Simulation summary

Crystal, System, Method, Remark, "Activation energy of the defect's diffusivity (charge +1, 100 to 400 °C) [eV]", "Log10 of the diffusivity's Arrhenius prefactor in cm²/s (charge +1, 100 to 400 °C)"
H_i in a-Ga-Zn-O (Ga:Zn = 1:1), 162-atom model no. 8, HSE06 + transition-state theory with r²SCAN prefactors, "a learned potential made the glass; the activation energy is too high, to judge by measurements", 1.06, -1.8